DFT results

Calculations on a free-standing 2D crystal of PtZnO2 (P4/nmm, #129) (3-layer-thick film) with DFT (PBE) (remark: doubtful: the result may have an error that comes from the set-up or the analysis) yield an average electron effective mass of 0.15 m_e. Calculations on Nb4TiN5 (I4/mmm) with DFT (r2SCAN) yield a density of states within about 0.4 eV of the Fermi energy of 0.420 states/eV per atom.